Simulation summary

Formula & Space group & System & Method & Remark & Result \\
\hline
Fe$_4$P$_{12}$Yb & Im$\bar{3}$ & - & DFT (r2SCAN) & - & magnetic moment 0.10 μ_B/atom \\
AsSbSnZn & Cc & - & HSE06 + spin-orbit coupling & - & undoped σ/τ along the least conducting axis at 300 K 7.5e-05 ×10¹⁸ per Ω m s; undoped σ/τ along the least conducting axis at 600 K 0.017 ×10¹⁸ per Ω m s; undoped σ/τ along the least conducting axis at 900 K 0.13 ×10¹⁸ per Ω m s \\
BBa$_4$Mn$_3$O$_{10}$ & Amm2 & - & hybrid DFT (HSE06) & - & ion-clamped dielectric constant 4.40; optical index n 2.10; optical birefringence 0.068; sub-gap reflectivity R 0.125; high-frequency polarizability α$_∞$ 32.0 Å³ per formula unit \\
BaCu$_2$Se$_2$ & I4/mmm & - & HSE06 + spin-orbit coupling & - & intrinsic carrier concentration at 600 K 6.4e+14 per cm³; intrinsic carrier concentration at 900 K 6.5e+16 per cm³ \\
CuO$_4$W & P$\bar{1}$ & - & DFT (r2SCAN) & - & vibrational Helmholtz free energy at 50 K 71 meV per atom; vibrational Helmholtz free energy at 100 K 70 meV per atom; vibrational Helmholtz free energy at 200 K 60 meV per atom; vibrational Helmholtz free energy at 298 K 43 meV per atom; vibrational Helmholtz free energy at 600 K -44 meV per atom; vibrational Helmholtz free energy at 1000 K -213 meV per atom \\
CuI$_2$O$_2$Sr$_2$ & I4/mmm & at 300 kelvin & r²SCAN+rVV10 & - & median group speed of heat-carrying modes in the direction of best heat conduction 1.8 km s⁻¹; median relaxation time τ of the heat carriers in the direction of maximum thermal conductivity 9.2 ps \\
Cl$_4$H$_2$O$_2$Rb$_2$Se & Cmc2$_1$ & - & DFT (r2SCAN) & - & first moment of the normalized rubidium partial phonon density of states 65 cm^-1; first moment of the normalized oxygen partial phonon density of states 366 cm^-1; first moment of the normalized hydrogen partial phonon density of states 1598 cm^-1; first moment of the normalized selenium partial phonon density of states 195 cm^-1; first moment of the normalized chlorine partial phonon density of states 132 cm^-1 \\
alpha-Cl$_9$Cs$_3$Sb$_2$ & P$\bar{3}$m1 & - & r²SCAN and r²SCAN+rVV10 & - & static dielectric constant ε$_0$ 10.7 \\
B & Pnnm & - & DFT (r2SCAN) & - & temperature derivative of thermal pressure in the a direction at 300 K 2.3 MPa/K; thermal pressure coefficient along the b axis at 300 K 2.5 MPa/K; c-axis thermal pressure coefficient at 300 K 3.8 MPa/K \\
CoO$_6$PdPt$_2$ & Cmmm & - & r²SCAN+U & - & average on-site force constant of Co 114 N/m; average on-site force constant of Pd 414 N/m; average on-site force constant of Pt 661 N/m; average on-site force constant of O 285 N/m \\
Cl$_6$Rb$_2$W & C2/m & - & r²SCAN+U+rVV10 & - & first moment of the normalized rubidium partial phonon density of states 63 cm^-1; first moment of the normalized tungsten partial phonon density of states 132 cm^-1; first moment of the normalized chlorine partial phonon density of states 170 cm^-1 \\
AsIrS$_4$ & C2/m & - & HSE06 + spin-orbit coupling & - & σ/τ (undoped, best-conducting axis, 600 K) 0.0016 ×10¹⁸ per Ω m s; σ/τ (undoped, best-conducting axis, 900 K) 0.065 ×10¹⁸ per Ω m s; electrical conductivity divided by relaxation time (undoped, second-best conducting axis, 600 K) 0.0013 ×10¹⁸ per Ω m s; electrical conductivity divided by relaxation time (undoped, second-best conducting axis, 900 K) 0.049 ×10¹⁸ per Ω m s; undoped σ/τ along the least conducting axis at 600 K 0.00048 ×10¹⁸ per Ω m s; undoped σ/τ along the least conducting axis at 900 K 0.017 ×10¹⁸ per Ω m s \\
Cr3Ge & Pm-3n & at 300 K & DFT (r2SCAN) & - & median mean free path (MFP) of heat-conducting phonons 26 nm; median v$_g$ (heat carriers) 2.8 km s⁻¹; median relaxation time of heat-carrying phonons 9.2 ps \\
delta1-MoN & - & - & DFT (r2SCAN) & - & Mo c-axis RMS displacement at 298 K 0.051 Å; r.m.s. amplitude of thermal vibration of Mo transverse to the c-axis at T = 298 K 0.051 Å; N c-axis RMS displacement at 298 K 0.077 Å; r.m.s. amplitude of thermal vibration of N transverse to the c-axis at T = 298 K 0.063 Å \\
ScNbO4 & Pnc2 & - & DFT (r2SCAN) & - & one-dimensional rms displacement of Sc atoms at 0 K 0.041 Å; one-dimensional rms displacement of Nb atoms at 0 K 0.032 Å; one-dimensional rms displacement of O atoms at 0 K 0.055 Å \\
AgC$_5$O$_3$NH$_4$S & C2 & p-type conduction & HSE06 + spin-orbit coupling & The holes are so heavy that they may hop rather than move in bands, which the calculation assumes & S at carrier concentration 1e+18 cm⁻³ and T = 300 K 722 μV K⁻¹; S at carrier concentration 1e+19 cm⁻³ and T = 300 K 524 μV K⁻¹; S at carrier concentration 1e+20 cm⁻³ and T = 300 K 326 μV K⁻¹; S at carrier concentration 1e+21 cm⁻³ and T = 300 K 126 μV K⁻¹ \\
Cr$_2$H$_6$In$_3$O$_{14}$Rb & R$\bar{3}$m & - & DFT (r2SCAN) & - & convex hull distance ΔE$_{hull}$ 1 meV per atom; E$_{coh}$ 4.28 eV atom⁻¹; ρ 3.96 g/cc \\
Cu$_2$GeS$_4$Sr & P3$_2$21 & - & DFT (r2SCAN) & signs depend on the cell's orientation & bare electronic contribution to r$_{11}$ 0.25 pm/V; bare electronic contribution to r$_{41}$ 0.00 pm/V \\
AlBeNa$_3$O$_8$Si$_2$ & P2$_1$2$_1$2 & at 600 kelvin & DFT (r2SCAN) & - & frequency at 50% cumulative lattice thermal conductivity 62 cm^-1; frequency at 90% cumulative lattice thermal conductivity 392 cm^-1 \\
Li$_4$O$_5$W & P$\bar{1}$ & conduction electrons & r²SCAN + spin-orbit coupling & - & maximum PF/τ at 300 K 15 ×10¹⁰ W/(m K² s); maximum PF/τ at 600 K 17 ×10¹⁰ W/(m K² s); maximum PF/τ at 900 K 15 ×10¹⁰ W/(m K² s) \\
FO$_3$Tc & P2$_1$/c & p-type conduction & r²SCAN + spin-orbit coupling & The holes are so heavy that they may hop rather than move in bands, which the calculation assumes & S at carrier concentration 1e+18 cm⁻³ and T = 900 K 866 μV K⁻¹; S at carrier concentration 1e+19 cm⁻³ and T = 900 K 668 μV K⁻¹; S at carrier concentration 1e+20 cm⁻³ and T = 900 K 470 μV K⁻¹; S at carrier concentration 1e+21 cm⁻³ and T = 900 K 272 μV K⁻¹ \\
Bi$_2$MnNiO$_6$ & C2/c & - & r²SCAN+U and PBEsol+U & - & highest longitudinal-optic (LO) polar mode frequency 639 cm^-1 \\
CdCl$_3$Tl & Pnma & - & hybrid DFT (HSE06) & - & ion-clamped dielectric constant 3.81; optical index n 1.95; optical birefringence 0.017; sub-gap reflectivity R 0.104; high-frequency polarizability α$_∞$ 14.9 Å³ per formula unit \\
Mo$_3$Se$_4$Te$_4$W & P3m1 & - & r²SCAN+rVV10 and r²SCAN & - & maximum thickness-shear electromechanical coupling coefficient k² 0.0 %; maximum clamped-film piezoelectric constant e$_{31}$,f 0.05 C/m2; energy harvesting figure of merit in the optimum orientation 0.01 GPa \\
BaMn(SeO4)2 & R-3 & - & r²SCAN+U & - & one-dimensional rms displacement of Ba atoms at 298 K 0.110 Å; one-dimensional rms displacement of Mn atoms at 298 K 0.097 Å; one-dimensional rms displacement of Se atoms at 298 K 0.088 Å; one-dimensional rms displacement of O atoms at 298 K 0.117 Å \\
Al$_3$CaLaO$_7$ & P2$_1$ & - & DFT (r2SCAN) & signs depend on the cell's orientation & piezoelectric tensor component e$_{14}$ -0.01 C/m2; piezoelectric tensor component e$_{16}$ 0.13 C/m2; piezoelectric tensor component e$_{21}$ 0.15 C/m2; piezoelectric tensor component e$_{22}$ 0.25 C/m2; piezoelectric tensor component e$_{23}$ -0.20 C/m2; piezoelectric tensor component e$_{25}$ -0.36 C/m2 \\
GeSbTi & P4/nmm & - & DFT (r2SCAN) & - & electrical resistivity along the a axis at 300 K 19 uOhm cm; ρ (I ∥ c) at 300 K 72 uOhm cm \\
BiIn3S6 & P21/m & - & r²SCAN+rVV10 & - & average on-site force constant of Bi 100 N/m; average on-site force constant of In 127 N/m; average on-site force constant of S 111 N/m \\
Li$_3$O$_6$SbZn$_2$ & C2/m & - & DFT (r2SCAN) & - & first moment of the normalized lithium partial phonon density of states 304 cm^-1; first moment of the normalized zinc partial phonon density of states 179 cm^-1; first moment of the normalized antimony partial phonon density of states 240 cm^-1; first moment of the normalized oxygen partial phonon density of states 423 cm^-1 \\
AsGaSr & Pnma & at 300 kelvin & r²SCAN+rVV10 & - & 100 × F$_{cubic}$/F$_{harmonic}$ at classical thermal displacements 21; % of heat-carrying phonon scattering from 4ph processes 5; coherence contribution to lattice thermal conductivity in percent 5 \\
AlFeS$_7$Sm$_3$ & P6$_3$ & - & r²SCAN and PBEsol+U & - & frequency of the strongest IR mode 198 cm^-1; integrated intensity of the strongest infrared absorption band 1270 km/mol; sum of infrared (IR) band intensities 5885 km/mol; highest longitudinal-optic (LO) polar mode frequency 493 cm^-1 \\
Ag$_2$CdSe$_4$Si & I$\bar{4}$2m & - & r²SCAN+rVV10 and r²SCAN & - & frequency of the strongest IR mode 381 cm^-1; integrated intensity of the strongest infrared absorption band 794 km/mol; sum of infrared (IR) band intensities 1602 km/mol; highest longitudinal-optic (LO) polar mode frequency 427 cm^-1 \\